Calculated properties

HfZr2C3 (space group P-3m1) | DFT (r2SCAN) | plasma frequency 3.4 eV | square root of the mean-square Fermi velocity 0.67 ×10⁶ m/s | electronic density of states N(EF) for both spin directions 0.13 per eV per atom | electron-phonon interaction constant λel-ph 0.19 | λtr 0.22 | phonon energy at 50% of the integrated transport EPC strength λtr 56 meV
Pd₅TlAs (space group P4/mmm) | PBEsol with spin–orbit coupling | plasma frequency 3.1 eV | square root of the mean-square Fermi velocity 0.64 ×10⁶ m/s | electronic density of states N(EF) for both spin directions 0.15 per eV per atom | electron-phonon interaction constant λel-ph 0.11 | λtr 0.11 | phonon energy at 50% of the integrated transport EPC strength λtr 13 meV